DFT results

amorphous 1:4:1 indium-gallium-zinc oxide, Ga atom (bonded to 6 O at 1.91 to 2.26 Å), quenched sample no. 4, free of defects | HSE06 on r2SCAN geometries (remark: such values missed their lab check; a learned potential made the glass) | gallium-71 quadrupolar coupling C_Q: 17.0 MHz
non-crystalline In-Ga oxide of metal composition In:Ga = 1:5, Ga atom (bonded to 4 O and 1 H; to 5 O without the defect; 1.90 Å from the defect) at an O vacancy holding two H (charge 0; as two H on metals; the missing O was bonded to 3 Ga; nearest metals Ga at 2.0 Å, Ga at 2.1 Å, Ga at 2.5 Å, Ga at 3.4 Å and In at 3.5 Å) | LAK on r2SCAN geometries (remark: such values missed their lab check; a learned potential made the glass) | gallium-71 quadrupolar coupling C_Q: -26.3 MHz